Calculated properties

crystal  symmetry  functional  α_L (directional avg., 300 K, ML potential) [10⁻⁶/K]  average coefficient of linear thermal expansion between 300 and 1000 K from a machine-learned interatomic potential [10⁻⁶/K]  MLIP-predicted mode-averaged Gruneisen parameter at room temperature  α_V K_T (300 K, ML potential) [MPa/K]  MLIP-predicted coefficient of thermal expansion α_a at room temperature [10⁻⁶/K]  coefficient of thermal expansion in the b direction at room temperature calculated with a machine learning interatomic potential [10⁻⁶/K]
Ti₅N₄  No. 87  a learned potential, quasi-harmonic to first order, on a structure that the potential relaxed and DFT didn't  5.7  7.1  1.41  4.07  7.1  7.1
GdSc15O24  R-3  a learned potential, quasi-harmonic to first order, on a structure that the potential relaxed and DFT didn't  6.2  7.7  1.29  3.33  6.5  6.5